{"formula": "olivine-type SnMg2S4", "case": "self-trapped hole polaron", "xc": "r²SCAN", "E_ST [eV]": 0.10, "energy level above the valence band maximum [eV]": 0.64, "lattice deformation energy [eV]": 0.54}
{"formula": "RbZn2BO3Cl2", "sg": "R32, No. 155", "case": "self-trapped hole polaron", "xc": "r²SCAN", "E_ST [eV]": 0.42, "energy level above the valence band maximum [eV]": 0.98, "lattice deformation energy [eV]": 0.56}
{"formula": "LiVO5Te", "sg": "P2_12_12_1, No. 19", "case": "electron self-trapping", "xc": "r²SCAN", "E_ST [eV]": 1.10, "energy level below the conduction band minimum [eV]": 2.17, "lattice deformation energy [eV]": 1.07, "hopping barrier [eV]": 0.49}
{"formula": "cubic ZnIn2S4", "sg": "Fd-3m", "case": "self-trapped electron", "xc": "r²SCAN", "remark": "no self-trapped carrier was found", "E_ST [eV]": 0.00}
{"formula": "AgLa3O6", "sg": "P2/m, No. 10", "case": "electron self-trapping", "xc": "r²SCAN", "E_ST [eV]": 0.42, "energy level below the conduction band minimum [eV]": 1.15, "lattice deformation energy [eV]": 0.73, "hopping barrier [eV]": 0.24}
{"formula": "ZnCd2MgTe4", "sg": "I-4, No. 82", "case": "electron self-trapping", "xc": "r2SCAN+rVV10", "remark": "no self-trapped carrier was found", "E_ST [eV]": 0.00}
{"formula": "TaLiO2", "sg": "P6_3/mmc, No. 194", "case": "self-trapped hole polaron", "xc": "r²SCAN", "remark": "no self-trapped carrier was found", "E_ST [eV]": 0.00}
{"formula": "scheelite hafnium germanate", "case": "self-trapped hole polaron", "xc": "r²SCAN", "E_ST [eV]": 0.50, "energy level above the valence band maximum [eV]": 1.56, "lattice deformation energy [eV]": 1.06, "hopping barrier [eV]": 0.09}
{"formula": "Hf2N2S", "sg": "Immm", "case": "self-trapped hole", "xc": "r²SCAN", "remark": "no self-trapped carrier was found", "E_ST [eV]": 0.00}
{"formula": "orthorhombic TiLa2O5", "case": "self-trapped hole polaron", "xc": "r²SCAN", "E_ST [eV]": 0.90, "energy level above the valence band maximum [eV]": 2.22, "lattice deformation energy [eV]": 1.32, "hopping barrier [eV]": 0.26}
{"formula": "ordered MgTe0.5Se0.5", "sg": "Cm, No. 8", "case": "self-trapped hole polaron", "xc": "r2SCAN+rVV10", "remark": "no self-trapped carrier was found", "E_ST [eV]": 0.00}
{"formula": "C8H6Cl2O4", "sg": "Pnma, No. 62", "case": "self-trapped hole polaron", "xc": "r2SCAN+rVV10", "E_ST [eV]": 0.10, "energy level above the valence band maximum [eV]": 0.39, "lattice deformation energy [eV]": 0.29}
{"formula": "VTl3Se4", "sg": "I-43m, No. 217", "case": "electron self-trapping", "xc": "r2SCAN+rVV10", "remark": "no self-trapped carrier was found", "E_ST [eV]": 0.00}
{"formula": "Sr2ZnWO6", "sg": "P21/c", "case": "self-trapped hole", "xc": "r²SCAN", "remark": "The perfect crystal gains by a distortion that a defect or a carrier set off in another calculation, so it is probably unstable at 0 K, and these numbers are for the undistorted form", "E_ST [eV]": 0.48, "energy level above the valence band maximum [eV]": 1.76, "lattice deformation energy [eV]": 1.28}
{"formula": "Sn7TiO16", "sg": "Immm, No. 71", "case": "electron self-trapping", "xc": "r²SCAN", "E_ST [eV]": 0.21, "energy level below the conduction band minimum [eV]": 0.93, "lattice deformation energy [eV]": 0.72}
{"formula": "Al4Sc2Sr6O15", "sg": "C2, No. 5", "case": "self-trapped hole polaron", "xc": "r²SCAN", "E_ST [eV]": 0.85, "energy level above the valence band maximum [eV]": 2.12, "lattice deformation energy [eV]": 1.27, "hopping barrier [eV]": 0.17}